DFT results

compound  case  functional  remark  isotropic HFCC for ¹³C [MHz]  ¹³C anisotropic hyperfine parameter b (A∥ = a + 2b) [MHz]
4H-SiC  Mg_Si–V_C, 4H polytype, charge +1, spin 1/2, on the hexagonal site of Si and the quasi-cubic site of C, about C1 symmetry, nucleus: C with 3 Si at 1.85 to 1.86 Å and 1 Mg at 2.21 Å, with the most spin  r2SCAN on HSE06 geometries  in a test radical the isotropic part was over 25% off the all-electron value  78.0  47.9